Li2PtH6 in Fm-3m, +3.6% biaxial strain in the (001) plane, other dimensions held | r2SCAN | total energy per atom referenced to zero strain 5.011 meV per atom | average in-plane normal stress (+ tensile, − compressive) 2.473 GPa
Hg2GeTe4 in No. 82, +3.38% shear strain between [001] and [100] | PBEsol | total energy per atom referenced to zero strain 2.089 meV per atom | τ 0.626 GPa
Ba4SiGeS4Se4 in Pm, +1.5% uniaxial strain along [010] | PBEsol | total energy per atom referenced to zero strain 1.067 meV per atom | σ (uniaxial, tension positive) 0.794 GPa
K2CuIrH6 in No. 164, -0.5% biaxial strain in the (0001) plane | MACE-MPA-0+D3(BJ) (machine-learned potential) | total energy per atom referenced to zero strain 0.132 meV per atom | average in-plane normal stress (+ tensile, − compressive) -0.328 GPa
BaSe2S in No. 113, -3% uniaxial strain along [100], other dimensions held | mBEEF | total energy per atom referenced to zero strain 4.193 meV per atom | σ (uniaxial, tension positive) -1.433 GPa
PtPd2 in No. 164, +2% biaxial strain in the (0001) plane | SevenNet-0 (machine-learned potential) | total energy per atom referenced to zero strain 11.56 meV per atom | average in-plane normal stress (+ tensile, − compressive) 5.546 GPa
Ga3Al2N4P in Cm, -1% biaxial strain in the (010) plane | PBEsol | total energy per atom referenced to zero strain 2.708 meV per atom | average in-plane normal stress (+ tensile, − compressive) -3.535 GPa
α-VIr in No. 65, -1.5% uniaxial strain along [100] | SevenNet-l3i5 (machine-learned potential) (remark: doubtful: it relaxed to a cell whose proportions differ from the given one's by over 8%) | total energy per atom referenced to zero strain 0.382 meV per atom | σ (uniaxial, tension positive) -0.564 GPa
infinite-layer LaNiO2, -2.4% biaxial strain in the (001) plane, other dimensions held | LDA+U (remark: doubtful) | total energy per atom referenced to zero strain 22.05 meV per atom | average in-plane normal stress (+ tensile, − compressive) -12.45 GPa
cinnabar (HgS), +1.6% biaxial strain in the (11-20) plane, other dimensions held | LDA | total energy per atom referenced to zero strain 2.770 meV per atom | average in-plane normal stress (+ tensile, − compressive) 1.214 GPa
NaLiAg2HfS4 in P-42m, +2% biaxial strain in the (001) plane | rev-vdW-DF2 | total energy per atom referenced to zero strain 3.801 meV per atom | average in-plane normal stress (+ tensile, − compressive) 1.301 GPa
HgMoO4 in No. 15, +2.4% uniaxial strain along [100], other dimensions held | PET-OMat-S (machine-learned potential) | total energy per atom referenced to zero strain 5.411 meV per atom | σ (uniaxial, tension positive) 4.799 GPa
rhombohedral perovskite BiAlO3, +4.5% shear strain between [1-100] and [11-20] | r2SCAN | total energy per atom referenced to zero strain 7.029 meV per atom | τ 4.490 GPa
RbO2Cl in No. 63, +0.5% biaxial strain in the (001) plane | PBEsol | total energy per atom referenced to zero strain 0.111 meV per atom | average in-plane normal stress (+ tensile, − compressive) 0.180 GPa
GeSiC2 in No. 160, +1.2% shear strain between [1-100] and [0001] | PET-OMat-S (machine-learned potential) | total energy per atom referenced to zero strain 0.533 meV per atom | τ 1.246 GPa
Sn2GeSi in Pmm2, -0.75% uniaxial strain along [010] | SevenNet-0 (machine-learned potential) (remark: doubtful: it relaxed to a cell whose proportions differ from the given one's by over 8%) | total energy per atom referenced to zero strain 0.209 meV per atom | σ (uniaxial, tension positive) -0.314 GPa
HfSnPtSe6 in No. 146, -1.2% biaxial strain in the (0001) plane | vdW-DF3-opt2 | total energy per atom referenced to zero strain 2.653 meV per atom | average in-plane normal stress (+ tensile, − compressive) -1.283 GPa
Cs2La2SSe3 in No. 156, +1.5% biaxial strain in the (0001) plane | PET-MAD-S 1.6 (machine-learned potential) | total energy per atom referenced to zero strain 3.433 meV per atom | average in-plane normal stress (+ tensile, − compressive) 1.022 GPa
zinc-blende BeS in F-43m, -1.5% biaxial strain in the (110) plane | SevenNet-0+D3(BJ) (machine-learned potential) | total energy per atom referenced to zero strain 3.847 meV per atom | average in-plane normal stress (+ tensile, − compressive) -2.948 GPa
chalcopyrite CdGeP2 in No. 122, -3% biaxial strain in the (110) plane | MACE-MPA-0 (machine-learned potential) | total energy per atom referenced to zero strain 13.17 meV per atom | average in-plane normal stress (+ tensile, − compressive) -3.028 GPa
In3AlAs2Sb2 in No. 156, -1% uniaxial strain along [0001] | PET-OMAD-S (machine-learned potential) | total energy per atom referenced to zero strain 0.808 meV per atom | σ (uniaxial, tension positive) -0.851 GPa
Ba2RuAlO6 in No. 225, +3% shear strain between [110] and [001] | SevenNet-l3i5 (machine-learned potential) (remark: not the ground state) | total energy per atom referenced to zero strain 3.823 meV per atom | τ 3.195 GPa
Nb2O5 in No. 12, +1.6% uniaxial strain along [100], other dimensions held | PBEsol | total energy per atom referenced to zero strain 2.216 meV per atom | σ (uniaxial, tension positive) 2.488 GPa
ZrS in No. 129, +2% biaxial strain in the (001) plane, other dimensions held | PBEsol | total energy per atom referenced to zero strain 15.47 meV per atom | average in-plane normal stress (+ tensile, − compressive) 6.700 GPa
In3Al2AsSb4 in No. 160, -0.5% biaxial strain in the (0001) plane | r²SCAN+D4 | total energy per atom referenced to zero strain 0.536 meV per atom | average in-plane normal stress (+ tensile, − compressive) -0.558 GPa
3R-AgInO2, -2.4% uniaxial strain along [1-100] | PBEsol | total energy per atom referenced to zero strain 3.470 meV per atom | σ (uniaxial, tension positive) -3.143 GPa
Zr8AgAuIn2 in No. 12, +3% biaxial strain in the (001) plane, other dimensions held | PET-MAD-S 1.6 (machine-learned potential) | total energy per atom referenced to zero strain 19.16 meV per atom | average in-plane normal stress (+ tensile, − compressive) 4.476 GPa
Ni2AgCuIn2 in No. 156, -3% biaxial strain in the (11-20) plane | r²SCAN+rVV10 (remark: doubtful) | total energy per atom referenced to zero strain 18.60 meV per atom
TiNiCuAl in No. 216, -0.5% biaxial strain in the (001) plane | EAM (force field) | total energy per atom referenced to zero strain -0.053 meV per atom | average in-plane normal stress (+ tensile, − compressive) 0.136 GPa
ilmenite MgTiO3, -2.4% uniaxial strain along [1-100] | r2SCAN | total energy per atom referenced to zero strain 5.094 meV per atom | σ (uniaxial, tension positive) -6.664 GPa
BiSbTe5 in No. 8, -2% uniaxial strain along [010] | r²SCAN+D3(BJ) | total energy per atom referenced to zero strain 2.343 meV per atom | σ (uniaxial, tension positive) -1.014 GPa
ZnMoN2 in No. 194, +1.5% biaxial strain in the (10-10) plane | r2SCAN | total energy per atom referenced to zero strain 7.133 meV per atom | average in-plane normal stress (+ tensile, − compressive) 7.564 GPa